{"formula": "amorphous form of ZrF4", "case": "reaction Zr* + 4 F* + 2 Hhfac(g) → Zr vacancy + ZrF2(hfac)2(g) + 2 HF(g) at a top Zr atom (originally bonded to 6 F), 1.39 nm² surface cell", "xc": "rev-vdW-DF2//r²SCAN+rVV10", "remark": "r2SCAN+rVV10 missed its lab check on which materials etch; one site of one small amorphous model", "ΔE_rxn per atom removed (overall reaction) [eV]": 2.18}